First-principles data

| Compound | Symmetry | Case | Method | Remark | Result |
|---|---|---|---|---|---|
| Ta2O5 | C2/m | - | DFT-LDA | doubtful | hole mass (harmonic mean over directions) 2.117 m_e |
| C4H16B5NO11 | P1 | +0.75% biaxial strain in the (001) plane | r²SCAN+rVV10 | doubtful | hole mass (harmonic mean over directions) 8.123 m_e |
| Sr3Al2O6 | I4/mmm | - | PBEsol+D3(BJ) | - | hole mass (harmonic mean over directions) 1.046 m_e |
| LaSH | P-6m2 | - | DFT (PBEsol) | - | hole mass (harmonic mean over directions) 0.405 m_e; shear modulus (Hill average) 54.60 GPa; Young's modulus (Hill average) 135.3 GPa; elastic constant C11 171.7 GPa; elastic constant C12 61.51 GPa |
| Cd5PbS3Se3 | P3m1 | - | PBEsol+D3(BJ) | - | hole mass (harmonic mean over directions) 0.388 m_e |
| HfO2 | Pa-3 | - | vdW-DF | doubtful | hole mass (harmonic mean over directions) 1.264 m_e |
| K2SrZn2Se3S | P1 | P1 order with 44% unlike pairs | r2SCAN meta-GGA | - | hole mass (harmonic mean over directions) 0.826 m_e; energy relative to the Cm order -5.924 meV/atom |
| Ba2ZnB2O6 | R-3m | - | DFT (PBEsol) | - | hole mass (harmonic mean over directions) 1.253 m_e |